Cs6CuAgO2 [No. 187] (-1.5% biaxial strain in the (0001) plane) was studied in PBEsol, where its volume equals 36.9 Å³ per atom. Within r2SCAN, ordered In0.2Ga0.8As [No. 160] is found to have a computed band gap of 0.44 eV. When In0.2Ga0.8As (alloy, F-43m) is measured, the band gap is 1.13 eV (film, 300 K, direct, epitaxial single crystal on (100) GaAs, n = 1e17 to 1e18 cm-3, electroreflectance). CaPbHfTiO6 [No. 6] was studied in LAK (remark: doubtful: the cells may differ in a second way, such as a distortion that only some of them made, so their differences needn't come from the stated change), where its computed band gap equals 3.54 eV. Within PBEsol, Cd2ZnTe3 [I-4m2] (at 4 GPa) is found to have a volume of 29.7 Å³ per atom.